We ran r²SCAN on Pd₂RhTe₄ (C2/m) and found that its colour CIELAB (L*) is 81, its colour CIELAB (a*) is 0.00, its colour CIELAB (b*) is 3 and its colour CIELAB (C*) is 3.